DFT results

We ran one-shot HSE06 on r2SCAN+rVV10 orbitals and geometries on a freestanding HfO2 membrane with (-111) faces and 5 cation layers, derived from the monoclinic P21/c polymorph (H2O adsorbed on both faces, 2 per 44 Å² on each) (remark: not checked against measurements) and found that its excess energy over the bulk monoclinic (P21/c) polymorph and free H2O molecules at 0 K is 61.4 meV per cation.
When a substrate-free ZrO2 film 6 cation layers thick, cut parallel to the (110) plane of the tetragonal P42/nmc crystal (indexed in a 3.6 × 3.6 × 5.2 Å basis, double-sided H2O adsorption, 1 per side per 26 Å² cell) is calculated with LDA on r2SCAN+rVV10 geometries (remark: not checked against measurements; it may have no barrier to the lower form; only metastable), the excess energy over the bulk monoclinic (P21/c) polymorph and free H2O molecules at 0 K is 251.5 meV per cation.
We ran HSE06 on r2SCAN+rVV10 geometries on a free-standing (110) film of 8 cation layers cut from tetragonal (P42/nmc) Hf0.5Zr0.5O2 (indexed on a 3.6 × 3.6 × 5.2 Å cell, Hf and Zr in alternate planes, with 2 H2O taken up on each face per 26 Å² cell) (remark: not checked against measurements; it may have no barrier to the lower form; only metastable) and found that its excess energy over the bulk monoclinic (P21/c) polymorph and free H2O molecules at 0 K is 98.0 meV per cation.